H adatom on Nb(110) / r2SCAN+rVV10 / distance to the closest Nb atom at the transition state for the easiest surface hop 1.94 angstrom / saddle-point height over the outermost atom of the clean surface, lowest-energy hopping path 1.28 angstrom / Bader charge in the transition state (TS) of the easiest hop -0.59 e / magnitude of the adatom's Hirshfeld magnetic moment (spin only) at the easiest hop's transition state 0.00 μB